zirconium tantalum selenide Zr₂TaSe₆ (P-1), substitutional Br on the Se site (Br_Se) (next to 2 Ta and 1 Zr), substitution level 1/24 by SOGGA11 (remark: doubtful: it includes the strain energy of another functional's geometry) → substitution energy 0.1 eV
L12 VCo₃, substitutional Au on the Co site (Au_Co), substitution level 1/24 by PET-OMat-S (machine-learned potential) → substitution energy 0.9 eV
niobium platinum sulfide NbPtS₄ (P-3m1), substitutional Cl on the S site (Cl_S) (next to 3 Nb), substitution level 1/16 by optB88-vdW (remark: doubtful: it includes the strain energy of another functional's geometry) → substitution energy -0.7 eV
Y-Pd-Ga compound YPd₈Ga₄ (C2/m), substitutional Hg on the Ga site (Hg_Ga), substitution level 1/8 by vdW-DF-C09 (remark: doubtful: it includes the strain energy of another functional's geometry) → substitution energy 1.1 eV
barium nickel oxide BaNiO₂ (Cmcm), substitutional Au on the Ni site (Au_Ni), substitution level 1/8 by SOGGA (remark: doubtful: it includes the strain energy of another functional's geometry) → substitution energy 2.6 eV
Ba2Al7Ge (P-4m2), Si substituting for Al (site 3 of 5), 1 in 28 by r²SCAN+rVV10+SOC → substitution energy -0.1 eV
SnSi6C4Ge3 (P1), B substituting for Si (site 1 of 6), 1 in 18 by DFT-HSE06 → substitution energy 1.6 eV
PtSi2 (Pnnm), Sn substituting for Pt, 1 in 8 by DFT-PBEsol → substitution energy 2.6 eV
La-Cu-Ga compound La₂Cu₂Ga (C2/m), substitutional Ag on the Cu site (Ag_Cu), substitution level 1/14 by DFT-HSE06 (remark: doubtful: it includes the strain energy of another functional's geometry) → substitution energy -0.1 eV
Au-Al compound AuAl (P-6m2), substitutional Ge on the Al site (Ge_Al), substitution level 1/12 by optB88-vdW (remark: doubtful: it includes the strain energy of another functional's geometry) → substitution energy 1.3 eV
Ge-III, substitutional Zn impurity (Zn_Ge) (site 1 of 2), substitution level 1/48 by DFT (LDA) (remark: doubtful: it includes the strain energy of another functional's geometry) → substitution energy 1.3 eV
CaCoSi (P4/nmm), Mn substituting for Co, 1 in 8 by mBEEF (remark: doubtful: it includes the strain energy of another functional's geometry) → substitution energy 1.3 eV
Ta2Co (I4/mcm), Pd substituting for Co, 1 in 8 by AM05 (remark: doubtful: it includes the strain energy of another functional's geometry) → substitution energy 0.5 eV
Zr₃GeO₈ (Fmm2), substitutional H on the O site (H_O) (4-fold site), substitution level 1/16 by MACE-MPA-0 (machine-learned potential) → substitution energy 3.3 eV
A15 Mo3Sn (Pm-3n), Ta substituting for Sn, 1 in 8 by DFT-r2SCAN → substitution energy 0.0 eV
rutile TiO2 (P42/mnm), Lu substituting for Ti, 1 in 8 by DFT-r2SCAN → substitution energy 1.7 eV
rhombohedral BaTiO₃, substitutional Ru on the Ti site (Ru_Ti), substitution level 1/9 by r²SCAN+D3(BJ)-ATM → substitution energy 7.1 eV
tin platinum selenide SnPtSe₄ (C2/m), substitutional S on the Se site (S_Se) (next to 2 Pt and 1 Sn), substitution level 1/24 by optB88-vdW (remark: doubtful: the reference from which the result counts may be unsound) → substitution energy -0.2 eV
AgIn₅S₄Se₄ (P-42m), substitutional Zr on the In site (Zr_In) (next to 2 S and 2 Se), substitution level 1/10 by r²SCAN+D3(BJ)-ATM → substitution energy -1.0 eV
Pd5AgSi (P4/mmm), Mg substituting for Ag, 1 in 4 by rev-vdW-DF2 (remark: doubtful: it includes the strain energy of another functional's geometry) → substitution energy -1.6 eV
Cu₃AsS₂Se₂ (Fmm2), substitutional Sn on the As site (Sn_As), substitution level 1/4 by DFT (LDA) (remark: doubtful: it includes the strain energy of another functional's geometry) → substitution energy -1.2 eV
yttrium scandium indium selenide Y₂ScIn₃Se₆ (C2/m), substitutional Pb on the In site (Pb_In) (site 2 of 2), substitution level 1/12 by vdW-DF-cx (remark: doubtful: it includes the strain energy of another functional's geometry) → substitution energy 0.9 eV
auricupride (AuCu₃), substitutional Ni on the Cu site (Ni_Cu), substitution level 1/24 by DFT-PBEsol → substitution energy 0.1 eV
TaNO (C2/m), Ge substituting for Ta (next to 3 N and 3 O), 1 in 12 by DFT-r2SCAN → substitution energy 6.3 eV
Sc2CrSbO8 (Cmmm), Hf substituting for Sc, 1 in 8 by DFT-r2SCAN (remark: doubtful) → substitution energy -1.8 eV
Y8P3Te4Se (R-3m), Lu substituting for Y (next to 3 P and 3 Te), 1 in 16 by DFT-r2SCAN → substitution energy 0.4 eV
Cs-Rb-Hg-Bi compound Cs₂Rb₂HgBi₂ (R-3m), substitutional Sn on the Bi site (Sn_Bi), substitution level 1/8 by r²SCAN+D3(BJ)-ATM → substitution energy 1.2 eV
RhPtSi (F-43m), Au substituting for Pt, 1 in 8 by DFT-r2SCAN → substitution energy 1.1 eV
Sb₂Se₂Te (R-3m), substitutional Al on the Sb site (Al_Sb), substitution level 1/26 by HSE06+D3(BJ) → substitution energy -1.1 eV
Ga₇AlP₆As₂ (Cmm2), substitutional Te on the As site (Te_As), substitution level 1/4 by DFT-PBEsol → substitution energy 1.2 eV
lithium barium arsenide LiBaAs (P-6m2), substitutional Sr on the Ba site (Sr_Ba), substitution level 1/8 by DFT (LDA) (remark: doubtful: it includes the strain energy of another functional's geometry) → substitution energy 0.0 eV
B3 AlAs, substitutional Ni on the Al site (Ni_Al), substitution level 1/16 by DFT-HSE06 (remark: doubtful: it includes the strain energy of another functional's geometry) → substitution energy 2.2 eV